First-principles data

GaNbS₂Se₂ (space group Pm, monoclinic), neutral V_Ga center, 24-atom cell by RPBE → total spin moment per cell 0.994 μB, maximum site-projected spin moment 0.139 μB
GeSi2N4 (space group Pm), neutral N vacancy (site 7 of 8), 28-atom cell by GGA-PBE (remark: doubtful) → total spin moment per cell 0.500 μB, maximum site-projected spin moment 0.244 μB
Al₄HfO₁₀Ti (space group Amm2, orthorhombic), N_O center (next to 2 Al and 2 Hf), 10% N by WC → total spin moment per cell 0.963 μB, maximum site-projected spin moment 0.241 μB
B₂NP (space group Cm, monoclinic), neutral V_P center (site 2 of 3), 36-atom cell by r²SCAN → total spin moment per cell 1 μB, maximum site-projected spin moment 0.328 μB